Simulation summary

Task: estimate the DFT (LDA) result for a (11-20)-oriented ScH₂Cl surface (space group P6/mmm) (3.6 Å film).
Answer: conduction band minimum below the vacuum level 4.4 eV

Q: What does PBE+D4 give for a (11-20)-oriented PbSb2O6-type calcium metaantimonate surface (space group P-31m) (10.5 Å film)?
A: The conduction band minimum below the vacuum level is 5.4 eV.

Task: estimate the rVV10 result for the (10-10) surface of HfZr2S6 (space group P-3m1) (8.1 Å film).
Answer: conduction band minimum below the vacuum level 5.3 eV

Q: What does DFT-PBE give for a (11-20)-oriented Al₂Ga₃P₄As surface (space group R3m) (3.9 Å film)?
A: The conduction band minimum below the vacuum level is 3.7 eV.

Q: What does HSE06@PBE give for a (010)-oriented SnGe₂STe₂ surface (space group Cm) (6.3 Å film)?
A: The conduction band minimum below the vacuum level is 4.0 eV.

Task: estimate the PW91 result for the (11-20) surface of Hg2PBr (space group R3m) (6.5 Å film).
Answer: conduction band minimum below the vacuum level 4.0 eV

Q: What does hybrid DFT (HSE06) give for bismuth incorporated on the tellurium sublattice (Bi(Te)) in a sheet of Sb₂Se₂Te (1 in 7) (remark: doubtful: the k-points may have missed a band edge, or a crossing of bands)?
A: The conduction band minimum below the vacuum level is 5.6 eV.

Task: estimate the DFT-PBEsol result for a (100)-oriented Ga₂InP₃ surface (space group Imm2) (7.9 Å film).
Answer: conduction band minimum below the vacuum level 4.1 eV

Q: What does r2SCAN+D3(BJ) give for a sheet of Ga4SeS3 (space group Cm) (2 layers) (remark: doubtful)?
A: The conduction band minimum below the vacuum level is 3.7 eV.

Q: What does DFT-PBEsol give for a (010)-oriented TiHfS₄ surface (space group Pc) (18.6 Å film)?
A: The conduction band minimum below the vacuum level is 5.4 eV.

Task: estimate the DFT (LDA) result for a two-dimensional crystal of rhombohedral molybdenum disulfide (3 layers) (remark: doubtful).
Answer: conduction band minimum below the vacuum level 4.6 eV
In experiments on MoS2 (P63/mmc), the electron affinity is 4 eV.

Q: What does rev-vdW-DF2 give for the (11-20) surface of MgSnN2 (space group P3m1) (6.8 Å film)?
A: The conduction band minimum below the vacuum level is 4.9 eV.

Q: What does DFT-PBEsol give for a (11-20)-oriented Ga₂PSb surface (space group P3m1) (6.1 Å film)?
A: The conduction band minimum below the vacuum level is 4.7 eV.

Task: estimate the DFT (LDA) result for a two-dimensional crystal of Ge₂Sc₂Se₅ (space group P-3m1) (2 layers).
Answer: conduction band minimum below the vacuum level 5.2 eV

Q: What does DFT-PBE give for a (001) slab of chlorargyrite (silver chloride) (14.0 Å film)?
A: The conduction band minimum below the vacuum level is 4.5 eV.
As measured, AgCl (Fm-3m) has an electron affinity of 3 eV.

Q: What does optB88-vdW give for the (11-20) surface of ZnSiN2 (space group R3m) (7.6 Å film)?
A: The conduction band minimum below the vacuum level is 4.3 eV.